| compound | system | theory | remark | smallest-magnitude principal value of the ¹³C hyperfine tensor [MHz] | intermediate-magnitude principal value of the ¹³C hyperfine tensor [MHz] | A(¹³C) principal value (largest in magnitude) [MHz] | core spin-polarisation contribution to the ¹³C Fermi contact term [MHz] |
|---|---|---|---|---|---|---|---|
| 4H-SiC | Al atom occupying a Si lattice site, 4H polytype, charge 0, spin 1/2, on the hexagonal site of Si, about C1 symmetry, nucleus: C with 4 Si at 1.88 to 1.90 Å, 3.01 Å from the atom with the most spin | HSE06 | the cell is far too small for this state; sensitive to the k-mesh; rough, as it's sensitive to the k-mesh | -1.97 | -2.02 | 17.2 | -7.40 |